We ran r2SCAN+rVV10 on a neutral lead-site vacancy (V_Pb) in PbS2Zn (P6_3mc) (32-atom cell, μ_i = μ_i(pure element)) (remark: doubtful: it includes the strain energy of another functional's geometry) and found that its formation energy is 3.17 eV.

We ran PBE on a neutral Ge vacancy (site 1 of 6) in SnSi5Ge6 (Pm) (24-atom cell, from the pure elements) and found that its formation energy is 2.94 eV.

When a neutral sulfur-site vacancy (V_S) (site 2 of 2) in Pb5S4Se (C2/m) (30-atom cell, μ_i = μ_i(pure element)) is calculated with MACE-MPA-0 (machine-learned potential), the formation energy is 1.91 eV.

We ran PBEsol on a neutral aluminum-site vacancy (V_Al) (next to 4 As) in Al2As4Ga3Sb (Cm) (30-atom cell, μ_i = μ_i(pure element)) and found that its formation energy is 3.33 eV.

We ran r2SCAN on a neutral silicon-site vacancy (V_Si) (site 2 of 4) in Si4Ti3Zr (Pm) (32-atom cell, μ_i = μ_i(pure element)) (remark: doubtful: it includes the strain energy of another functional's geometry) and found that its formation energy is 2.73 eV.

We ran PBE on a neutral Ti-on-Au antisite in B11 TiAu (P4/nmm) (32-atom cell, Au-rich) and found that its formation energy is 2.18 eV.

When a neutral oxygen-site vacancy (V_O) in Ag5O6PbSn (P312) (26-atom cell, μ_i = μ_i(pure element)) is calculated with r2SCAN, the formation energy is 1.90 eV.

We ran SevenNet-0 (machine-learned potential) on a neutral Cu interstitial in GeSi2O6 (C2) (36-atom cell, from the pure elements) and found that its formation energy is 2.44 eV.

When a neutral In-on-Mg antisite in MgInAlO4 (R3m) (28-atom cell, from the pure elements) is calculated with PBE (remark: doubtful: it includes the strain energy of another functional's geometry), the formation energy is 4.61 eV.

When neutral antisite hafnium on the titanium sublattice (Hf_Ti) in a sheet of Hf2S6Ti (36-atom cell, μ_i = μ_i(pure element)) is calculated with PBEsol, the formation energy is -0.83 eV.

We ran r2SCAN+rVV10 on neutral antisite iridium on the rhodium sublattice (Ir_Rh) in Al5IrRh4 (P4/m) (30-atom cell, μ_i = μ_i(pure element)) (remark: doubtful: it includes the strain energy of another functional's geometry) and found that its formation energy is 0.21 eV.

When neutral nitrogen at an interstitial site (N_i) in NbP4Ta (Cm) (36-atom cell, μ_i = μ_i(pure element)) is calculated with SevenNet-0 (machine-learned potential), the formation energy is 1.42 eV.

When neutral antisite niobium on the tungsten sublattice (Nb_W) (site 1 of 2) in MoNbS8W2 (P3m1) (36-atom cell, μ_i = μ_i(pure element)) is calculated with PET-OMAD-S (machine-learned potential) (remark: doubtful: it includes the strain energy of another functional's geometry), the formation energy is -0.87 eV.

When a neutral nitrogen-site vacancy (V_N) (site 2 of 3) in AlGa2N3 (Cmc2_1) (24-atom cell, μ_i = μ_i(pure element)) is calculated with WC (remark: doubtful: it includes the strain energy of another functional's geometry), the formation energy is 4.40 eV.

When a neutral sulfur-site vacancy (V_S) in LaRbS2 (R-3m) (biaxially strained by -2% in the (0001) plane, supercell of 28 atoms, pure-element chemical potentials) is calculated with SevenNet-0 (machine-learned potential), the formation energy is 3.42 eV.

We ran PET-OMat-S (machine-learned potential) on a neutral germanium-site vacancy (V_Ge) in GeN4Si2 (P2_1/m) (28-atom cell, μ_i = μ_i(pure element)) and found that its formation energy is 8.77 eV.

When a neutral oxygen-site vacancy (V_O) (site 3 of 4) in CdMg3O4 (Pm) (32-atom cell, μ_i = μ_i(pure element)) is calculated with MACE-MPA-0 (machine-learned potential), the formation energy is 4.98 eV.

When neutral antisite selenium on the tellurium sublattice (Se_Te) (site 3 of 7) in SeTe7W4 (Cm) (24-atom cell, μ_i = μ_i(pure element)) is calculated with r2SCAN+rVV10, the formation energy is -0.62 eV.

When neutral lithium at an interstitial site (Li_i) in GeSi14Sn (P-42m) (32-atom cell, μ_i = μ_i(pure element)) is calculated with r2SCAN (remark: doubtful: it includes the strain energy of another functional's geometry), the formation energy is 0.19 eV.

We ran PET-OMAD-S (machine-learned potential) on neutral antisite copper on the silver sublattice (Cu_Ag) (next to 12 Ag) in Ag3Cu2In (P-6m2) (24-atom cell, μ_i = μ_i(pure element)) and found that its formation energy is 0.42 eV.

When a neutral N vacancy (next to 3 Si) in Ge3Si3N8 (R3) (28-atom cell, from the pure elements) is calculated with PBE (remark: doubtful: it includes the strain energy of another functional's geometry), the formation energy is 5.10 eV.

We ran PBE on neutral antisite tantalum on the molybdenum sublattice (Ta_Mo) in MoN2Ta (P-6m2) (36-atom cell, μ_i = μ_i(pure element)) (remark: doubtful: it includes the strain energy of another functional's geometry) and found that its formation energy is -1.85 eV.

When a neutral native phosphorus interstitial (P_i) in As2GaIn4P3 (Cm) (30-atom cell, μ_i = μ_i(pure element)) is calculated with LDA (remark: doubtful: it includes the strain energy of another functional's geometry), the formation energy is 1.64 eV.

We ran LDA on a neutral Sn vacancy (4-fold site) in spinel Sn3N4 (Fd-3m) (28-atom cell, Sn-rich) (remark: doubtful: it includes the strain energy of another functional's geometry) and found that its formation energy is 8.26 eV.

We ran LDA on a neutral cadmium-site vacancy (V_Cd) (site 3 of 5) in Cd5SSe5Zn (P3m1) (36-atom cell, μ_i = μ_i(pure element)) (remark: doubtful: it includes the strain energy of another functional's geometry) and found that its formation energy is 3.77 eV.

We ran r2SCAN+D3(BJ) on a neutral native gold interstitial (Au_i) in AuSb2Sn2 (P-1) (30-atom cell, μ_i = μ_i(pure element)) (remark: doubtful: it includes the strain energy of another functional's geometry) and found that its formation energy is 0.75 eV.

When a neutral silicon-site vacancy (V_Si) in C11b Si2W (Si-rich limit, 27-atom supercell) is calculated with PBE, the formation energy is 2.47 eV.

When a neutral chlorine-site vacancy (V_Cl) (5-fold site) in Cl8Li6Mg Suzuki phase (30-atom cell, μ_i = μ_i(pure element)) is calculated with PBEsol, the formation energy is 4.51 eV.

When a neutral nitrogen-site vacancy (V_N) (site 3 of 4) in N8Nb7Ti (Pmm2) (32-atom cell, μ_i = μ_i(pure element)) is calculated with PBEsol, the formation energy is 3.08 eV.

We ran PBEsol on a neutral tellurium-site vacancy (V_Te) in Cd2Hg2Se3Te (Pm) (32-atom cell, μ_i = μ_i(pure element)) and found that its formation energy is 1.25 eV.

When a neutral Hf vacancy (site 2 of 2) in Hf3ZrO8 (P-42m) (24-atom cell, from the pure elements) is calculated with SCAN (remark: doubtful: it includes the strain energy of another functional's geometry), the formation energy is 16.82 eV.

We ran r2SCAN on neutral antisite lithium on the indium sublattice (Li_In) in InLi (Pm-3m) (In-rich limit, 32-atom supercell) and found that its formation energy is 0.84 eV.